Calculated properties

Task: estimate the DFT-HSE06 result for the C_Si–Va_Si complex in zinc-blende Si0.5Ge0.5 (an ordered alloy, charge +1, spin 1/2, about Cs symmetry, nucleus: Ge with 1 C at 2.07 Å and 2 Si at 2.47 Å, with the most spin) (remark: sensitive to the k-mesh; the isotropic part lacks core polarization).
Answer: principal HFCC A(⁷³Ge), smallest in magnitude -127 MHz, intermediate-magnitude principal value of the ⁷³Ge hyperfine tensor -128 MHz and largest-magnitude principal value of the ⁷³Ge hyperfine tensor -184 MHz

Q: What does DFT-HSE06 give for the Va_Ge–F_i complex in Ge (at the measured lattice, charge -2, spin 1/2, about C1 symmetry, nucleus: Ge with 3 Ge at 2.46 to 2.52 Å and 1 F at 2.60 Å, with the most spin) (remark: probably depends on the cell's size; sensitive to the k-mesh; the isotropic part lacks core polarization)?
A: The principal HFCC A(⁷³Ge), smallest in magnitude is -224 MHz, the intermediate-magnitude principal value of the ⁷³Ge hyperfine tensor is -225 MHz and the largest-magnitude principal value of the ⁷³Ge hyperfine tensor is -253 MHz.